First-principles data

1. beta-zirconium monosilicide, (011) single crystal, transport along [100], fully diffuse surface scattering (p = 0): r2SCAN + a Boltzmann size-effect model (remark: not checked against measurements; its bulk resistivity comes from a calculation that missed its lab check) square-wire resistivity at 295 K (5 nm wide) 74.3 μΩ cm, square-wire resistivity at 295 K (10 nm wide) 44.3 μΩ cm, square-wire resistivity at 295 K (20 nm wide) 29.0 μΩ cm
2. γ′-Cu3Al, (101) surface on top, [010] current flow, single-crystal, purely diffuse surfaces, a the shorter of the a and b axes: r2SCAN + a Boltzmann size-effect model (remark: not checked against measurements; its bulk resistivity comes from a calculation that missed its lab check) square-wire resistivity at 295 K (5 nm wide) 21.2 μΩ cm, square-wire resistivity at 295 K (10 nm wide) 13.5 μΩ cm, square-wire resistivity at 295 K (20 nm wide) 9.41 μΩ cm
3. Hf2Si (I4/mcm), (111) top surface, current in that plane and perpendicular to [10-1], single crystal with fully diffuse surfaces: r2SCAN + a Boltzmann size-effect model (remark: not checked against measurements; its bulk resistivity comes from a calculation that missed its lab check) square-wire resistivity at 295 K (5 nm wide) 96.6 μΩ cm, square-wire resistivity at 295 K (10 nm wide) 63.2 μΩ cm, square-wire resistivity at 295 K (20 nm wide) 46.2 μΩ cm
4. D022 vanadium trialuminide, (101) surface orientation, [010] transport direction, no grain boundaries, purely diffuse surface scattering, D0_22-ordered tetragonal phase: r2SCAN + a Boltzmann size-effect model (remark: not checked against measurements; its bulk resistivity comes from a calculation that missed its lab check) square-wire resistivity at 295 K (5 nm wide) 293 μΩ cm, square-wire resistivity at 295 K (10 nm wide) 173 μΩ cm, square-wire resistivity at 295 K (20 nm wide) 109 μΩ cm
5. FeB-type titanium monoboride, single-crystalline, specularity parameter p = 0, average over crystal orientations: PBEsol + a Boltzmann size-effect model (remark: not checked against measurements; its bulk resistivity comes from a calculation that missed its lab check) square-wire resistivity at 295 K (5 nm wide) 44.7 μΩ cm, square-wire resistivity at 295 K (10 nm wide) 31.0 μΩ cm, square-wire resistivity at 295 K (20 nm wide) 24.2 μΩ cm, square-wire resistivity at 295 K (50 nm wide) 20.4 μΩ cm
6. Au2InGa2 (P63/mmc, no. 194), (0001) single crystal, transport along [11-20], fully diffuse surface scattering (p = 0): r2SCAN + a Boltzmann size-effect model (remark: not checked against measurements; its bulk resistivity comes from a calculation that missed its lab check) square-wire resistivity at 295 K (5 nm wide) 28.7 μΩ cm, square-wire resistivity at 295 K (10 nm wide) 19.0 μΩ cm, square-wire resistivity at 295 K (20 nm wide) 14.1 μΩ cm
7. C40 tantalum disilicide (P6222, no. 180), single-crystalline, specularity parameter p = 0, average over crystal orientations: r2SCAN + a Boltzmann size-effect model (remark: not checked against measurements; its bulk resistivity comes from a calculation that missed its lab check) square-wire resistivity at 295 K (5 nm wide) 73.6 μΩ cm, square-wire resistivity at 295 K (10 nm wide) 52.6 μΩ cm, square-wire resistivity at 295 K (20 nm wide) 41.9 μΩ cm, square-wire resistivity at 295 K (50 nm wide) 35.6 μΩ cm
8. aluminum diboride (P6/mmm, no. 191), single-crystalline, specularity parameter p = 0, average over crystal orientations: PBEsol + a Boltzmann size-effect model (remark: not checked against measurements; its bulk resistivity comes from a calculation that missed its lab check) square-wire resistivity at 295 K (5 nm wide) 22.4 μΩ cm, square-wire resistivity at 295 K (10 nm wide) 13.0 μΩ cm, square-wire resistivity at 295 K (20 nm wide) 8.26 μΩ cm, square-wire resistivity at 295 K (50 nm wide) 5.34 μΩ cm